1. monoclinic HfO₂ (space group P2₁/c), Ba substitutional on Hf (Ba_Hf), μ_tot(q = +1) = 1 μB, μ_tot(q = 0) = 0 μB: HISS (remark: such values missed their lab check) ΔE_rel at q = +1, initial geometry q = 0 1.32 eV, Huang–Rhys factor S for relaxation in charge state +1 from the geometry of charge state 0 36, effective vibrational quantum ħΩ at charge +1 along the generalized coordinate Q between charge states +1 and 0 32 meV, ΔE_rel at q = 0, initial geometry q = +1 1.48 eV, Huang–Rhys factor S for relaxation in charge state 0 from the geometry of charge state +1 38, effective vibrational quantum ħΩ at charge 0 along the generalized coordinate Q between charge states +1 and 0 34 meV